First-principles data

r2SCAN meta-GGA gives Ti6C2ON3 [C2/m] a second-order elastic constant C11 of 506 GPa, a second-order elastic constant C12 of 136 GPa, a second-order elastic constant C13 of 140 GPa, a second-order elastic constant C22 of 528 GPa, a second-order elastic constant C23 of 146 GPa and a second-order elastic constant C33 of 522 GPa.
r2SCAN meta-GGA gives CaMg2Zn3 [P63/mmc] a closest Zn–Zn contact distance of 2.70 angstrom, a closest Mg–Zn contact distance of 2.79 angstrom and a closest Ca–Zn contact distance of 3.01 angstrom.
r2SCAN meta-GGA gives tetragonal LaNiCuSn2 intermetallic [P4/nmm, No. 129] a density of states at the Fermi level with spin-orbit coupling of 0.42 per eV per atom.
r2SCAN meta-GGA gives tetragonal Sc3Pd2 intermetallic [P4/mbm, No. 127] an unscreened plasma energy of the conduction electrons of 2.53 eV, a smallest eigenvalue of the unscreened plasma frequency tensor of 2.17 eV, a lowest plasmon frequency of 10.85 eV, a plasmonic figure of merit −ε′/ε″ at 633 nm of 0.48, an α_s (opaque sample) of 41 % and a luminous transmittance of a 10 nm thick film of 38 %.
r2SCAN meta-GGA predicts that rhombohedral HfNF [R-3m, No. 166] has a mean Bader effective charge Q_B of Hf of 2.57 e, a mean Bader effective charge Q_B of N of -1.73 e and a mean Bader effective charge Q_B of F of -0.83 e.
r2SCAN meta-GGA predicts that orthorhombic KSiF5 [Imm2, No. 44] has a principal component of the electric field gradient at the potassium site of -1.71 ×10²¹ V/m², an EFG asymmetry parameter η at the K site of 0.76, a magnitude of the K quadrupole coupling constant of 2.49 MHz, a highest K NQR frequency of 1.36 MHz, a principal component of the electric field gradient at the silicon site of 2.10 ×10²¹ V/m² and an EFG asymmetry parameter η at the Si site of 0.05.
r2SCAN meta-GGA gives tetragonal SrRhPtGa2 intermetallic [I-4m2, No. 119] a G-modulus of 47.6 GPa, a Young's modulus of 121 GPa, a ν of 0.27, a ρ_calc of 9.00 g/cc, a bulk modulus (K) of 86.4 GPa and a universal anisotropy factor A_U of 0.28.
r2SCAN meta-GGA gives rhombohedral barium rhodium phosphide BaRh12P6 [R-3m, No. 166] a Re ε_r at 633 nm wavelength of 4.3 and an imaginary part of the dielectric constant at a wavelength of 633 nm of 18.